{"compound": "ZnNiZrO5", "space_group": "Pbam", "method": "r2SCAN+U", "magnetic moment [μB/atom]": 0.00}
{"compound": "Cr2Si", "space_group": "Pmmn", "method": "r2SCAN+rVV10", "magnetic moment [μB/atom]": 0.00}
{"compound": "NiPd6InTe", "space_group": "I4/mmm", "method": "DFT (PBEsol)", "remark": "the magnetic order is undecided", "magnetic moment [μB/atom]": 0.00}
{"compound": "NiSb3O6", "space_group": "Cmmm", "method": "r2SCAN+U+rVV10", "magnetic moment [μB/atom]": 0.00}
{"compound": "Pd13Se2", "space_group": "P-1", "method": "r2SCAN meta-GGA", "magnetic moment [μB/atom]": 0.00}
{"compound": "La3Nb2Ge2", "space_group": "Pbcm", "method": "r2SCAN meta-GGA", "magnetic moment [μB/atom]": 0.00}
{"compound": "Gd3Nb4O3", "space_group": "I4/mmm", "method": "r2SCAN meta-GGA", "magnetic moment [μB/atom]": 0.00}
{"compound": "FeGa2Al", "space_group": "P2/m", "method": "r2SCAN meta-GGA", "magnetic moment [μB/atom]": 0.00}
{"compound": "RuAu3P3", "space_group": "P-31m", "method": "r2SCAN+rVV10", "magnetic moment [μB/atom]": 0.00}
{"compound": "HfZr3C2", "space_group": "P-6m2", "method": "r2SCAN meta-GGA", "magnetic moment [μB/atom]": 0.00}
{"compound": "TaNiB", "space_group": "Pnma", "method": "r2SCAN meta-GGA", "magnetic moment [μB/atom]": 0.00}
{"compound": "Li2Ca5As2S3", "space_group": "R-3m", "method": "r2SCAN+rVV10", "magnetic moment [μB/atom]": 0.00}